## Pb7Ni8TiI8O48 (space group #1)
DFT-HSE06 results
mass density: 6.51 g/cm³
energy above the lowest-energy combination of other phases: 25 meV atom⁻¹

## Sr2CrMoO6 (space group #87)
DFT-r2SCAN results
total magnetic moment per atom: 0.20 μ_B/atom

## anticotunnite Mg2Si, Be at an interstitial site
DFT-r2SCAN results
binding energy (BE) of one additional Be atom: -1.18 eV
volume change on inserting one Be atom: 12.5 Å3
net cell magnetic moment change ΔM for one added Be atom: 0.00 Bohr magnetons

## Cs3TaO4 (space group Pnma)
DFT-HSE06 results
computed smallest direct band-gap energy Eg,dir: 5.16 eV

## Ba2Lu2O5(211) surface (space group #46)
DFT-r2SCAN results
γ_surf: 0.98 J/m^2

## YZr3N (space group #221)
DFT-r2SCAN results
ΔHf: -0.63 eV per atom

## Ti4AlN2(130) surface (space group #63)
DFT-r2SCAN results
work function Φ: 3.82 eV

## ordered Ga0.25Al0.75N (space group #8)
DFT-r2SCAN results
mass density: 4.03 g/cm³
energy above the lowest-energy combination of other phases: 5 meV atom⁻¹
cohesive energy (E_coh): 5.48 eV per atom

## Sb8S3 (space group #166)
r2SCAN+rVV10 results
shear modulus: 23 GPa
tensile modulus: 57 GPa

## Sb16Se21S3 (space group P-1)
HSE06+D3 results
total magnetic moment per atom: 0.00 μ_B/atom

## Sc6N5 (space group C2/m), (131) surface
DFT-r2SCAN results
work function Φ: 2.50 eV

## ordered Mg0.2Hg0.8Se (space group #119), H at an interstitial site
the study of a defect (r2SCAN+rVV10, against HSE06's band edges) results
defect formation energy at mid-gap under the most favorable growth conditions: 0.77 eV

## Ag3BiTe3 (space group #148)
DFT-HSE06 results
computed smallest direct band-gap energy Eg,dir: 1.39 eV
computed Eg (with SOC): 0.68 eV

## clinopyroxene ZnSiO3 (space group #15)
G0W0 with spin-orbit coupling results
computed band gap: 6.62 eV

## LiPb24O48 (space group #81), spin polarization neglected
DFT-r2SCAN results
mass density: 9.32 g/cm³
cohesive energy (E_coh): 3.82 eV per atom
DOS(EF): 0.022 per eV per atom

## Na4SnSe4 (space group #114)
DFT-r2SCAN results
average volume per atom: 27.1 Å3/atom